Simulation summary

* Cu2HgGeS3Te [Cm]: r²SCAN formation enthalpy -0.31 eV/atom
* Pt₂Pd₆AsP [Cm]: r²SCAN formation enthalpy -0.34 eV/atom
* Zr₅TaRu₈Al₂ [P2/m]: HSE06 formation enthalpy -0.93 eV/atom
* ZrSnSe₄ [C2/m], sheet, 1L nanosheet: TM (remark: doubtful: it includes the strain energy of another functional's geometry) formation enthalpy -0.82 eV/atom
* CsKAg2F6 [I422]: r²SCAN formation enthalpy -2.08 eV/atom
* Hf₃ZrS₄Te₄ [Pm]: HSE06+D3(BJ) (remark: doubtful: it includes the strain energy of another functional's geometry) formation enthalpy -1.40 eV/atom
* Mg₆Sn₅Bi [Immm]: r²SCAN formation enthalpy -0.07 eV/atom
* Sc₆Al₂O [Fm3̄m]: r²SCAN formation enthalpy -0.98 eV/atom
* Cs₂CaI₂Cl₂ [I4/mmm]: PET-MAD-S 1.6 (machine-learned potential) formation enthalpy -2.18 eV/atom
* IrAsSe [P2₁3]: vdW-DF2 formation enthalpy -0.32 eV/atom
* CdHgZn8S2Te8 [Cm]: GGA-PBEsol formation enthalpy -0.38 eV/atom
* tungsten digermanide [P6₂22]: SCAN formation enthalpy 0.17 eV/atom
* SnGe3STe2Se [P1]: SevenNet-l3i5 (machine-learned potential) formation enthalpy -0.20 eV/atom
* RuAl₃ [P4₂/mnm]: TM formation enthalpy -0.37 eV/atom
* PtPd₂Te₃Se₃ [R3]: LDA (remark: doubtful: it includes the strain energy of another functional's geometry) formation enthalpy -0.37 eV/atom
* silver chloride [P4₂/mnm]: HSE06 (remark: doubtful: it includes the strain energy of another functional's geometry) formation enthalpy -0.59 eV/atom; vs expt.: AgCl (Fm-3m): formation enthalpy = -30.36 kcal/mol (298.15 K)
* YZnSn2 [P4/nmm]: r²SCAN formation enthalpy -0.49 eV/atom
* ZrCo2As2 [P4/nmm]: r²SCAN (remark: doubtful: it includes the strain energy of another functional's geometry) formation enthalpy -0.54 eV/atom
* GeSSe [Pccm]: r2SCAN+D3(BJ) formation enthalpy -0.35 eV/atom
* Co₃Ni₃GeSi₅ [Pmm2]: LDA (remark: doubtful: it includes the strain energy of another functional's geometry) formation enthalpy -0.48 eV/atom
* RhPS [P2₁3]: GGA-PBEsol formation enthalpy -0.84 eV/atom
* TaNbNi₂Al₄ [Cm]: HSE06 (remark: doubtful: it includes the strain energy of another functional's geometry) formation enthalpy -0.24 eV/atom
* Ti3Mn5 [Im-3m]: r²SCAN formation enthalpy 0.06 eV/atom
* Zn₂SiF₈ [C2/m]: r2SCAN+D3(BJ) formation enthalpy -2.91 eV/atom